DFT results

TM gives Al substituting for Ge in Sc2GeSe4 in I41/amd (1 in 4) (remark: doubtful: it includes the strain energy of another functional's geometry) a substitution energy of -1.06 eV.

DFT-LDA predicts that N incorporated on the P sublattice (site 3 of 3) in Al1 As3 In5 P3 in #1 (1 in 6) (remark: doubtful: it includes the strain energy of another functional's geometry) has a substitution energy of 0.08 eV.